DFT results

Task: estimate the r2SCAN+rVV10 with HSE06 band edges result for a SnO2 (100) [P4_2/mnm]/BaS3 (001) [P-42_1m] junction.
Answer: valence offset (film less substrate) -1.88 eV and conduction offset (film less substrate) -1.48 eV

Task: estimate the r2SCAN+rVV10 with HSE06 band edges result for a BeSe (110) [F-43m]/Ca2Ga2O5 (010) [Ima2] junction.
Answer: valence offset (film less substrate) 1.87 eV and conduction offset (film less substrate) 1.20 eV

Q: What does r2SCAN+rVV10 with HSE06 band edges give for a Ca3AsN (100) [Pnma]/BaTiO3 (110) [P4mm] junction?
A: The valence offset (film less substrate) is 3.06 eV and the conduction offset (film less substrate) is 1.40 eV.

Task: estimate the r2SCAN+rVV10 with HSE06 band edges result for a MgS (100) [Fm-3m]/Y2O3 (110) [Ia-3] junction.
Answer: valence offset (film less substrate) 1.25 eV and conduction offset (film less substrate) -0.592 eV

Q: What does r2SCAN+rVV10 with HSE06 band edges give for a Ca3PN (100) [Pm-3m]/Na2HgO2 (001) [I4/mmm] junction, lattice match 2?
A: The valence offset (film less substrate) is 2.55 eV and the conduction offset (film less substrate) is 1.38 eV.

Task: estimate the r2SCAN+rVV10 with HSE06 band edges result for P-4m2 InGaAs2(112) [zincblende (110)] on Fd-3m MgAl2O4(110).
Answer: valence offset (film less substrate) 4.02 eV and conduction offset (film less substrate) -2.69 eV

Task: estimate the r2SCAN+rVV10 with HSE06 band edges result for P-3m1 SrMg2As2(10-11) on Fm-3m GeTe(100).
Answer: valence offset (film less substrate) -0.706 eV and conduction offset (film less substrate) 0.870 eV

Q: What does r2SCAN+rVV10 with HSE06 band edges give for a ZnCr2O4 (100) [Fd-3m]/Si (100) [Fd-3m] junction?
A: The valence offset (film less substrate) is -1.64 eV and the conduction offset (film less substrate) is 1.50 eV.

Task: estimate the r2SCAN+rVV10 with HSE06 band edges result for an AlSb (111)A [F-43m]/WSe2 (0001) [P6_3/mmc] junction, lattice match 2.
Answer: valence offset (film less substrate) 0.717 eV and conduction offset (film less substrate) 0.855 eV

Q: What does r2SCAN+rVV10 with HSE06 band edges give for a Ba2ZrS4 (001) [I4/mmm]/Ba3SiO5 (001) [I4/mcm] junction?
A: The valence offset (film less substrate) is -0.305 eV and the conduction offset (film less substrate) is -3.88 eV.

Q: What does r2SCAN+rVV10 with HSE06 band edges give for Fm-3m PbS(100) on P4/nmm PbBrF(001), fit 2?
A: The valence offset (film less substrate) is 3.31 eV and the conduction offset (film less substrate) is 0.494 eV.

Task: estimate the r2SCAN+rVV10 with HSE06 band edges result for R-3m Bi2Te2S(0001) on R-3m Al4C3(0001).
Answer: valence offset (film less substrate) -0.134 eV and conduction offset (film less substrate) -2.04 eV

Q: What does r2SCAN+rVV10 with HSE06 band edges give for a Lu2O3 (100) [Ia-3]/BiOF (001) [P4/nmm] junction?
A: The valence offset (film less substrate) is 0.255 eV and the conduction offset (film less substrate) is 1.77 eV.

Q: What does r2SCAN+rVV10 with HSE06 band edges give for a GaP (110) [F-43m]/MgNb2O6 (100) [Pbcn] junction?
A: The valence offset (film less substrate) is 2.31 eV and the conduction offset (film less substrate) is -0.661 eV.

Task: estimate the r2SCAN+rVV10 with HSE06 band edges result for P6/mmm Li3N(10-10) on Cmc21 K2S3(010).
Answer: valence offset (film less substrate) 1.54 eV and conduction offset (film less substrate) 1.18 eV

Task: estimate the r2SCAN+rVV10 with HSE06 band edges result for a Cs2HgO2 (001) [I4/mmm]/SrSe (100) [Fm-3m] junction.
Answer: valence offset (film less substrate) -2.25 eV and conduction offset (film less substrate) -1.79 eV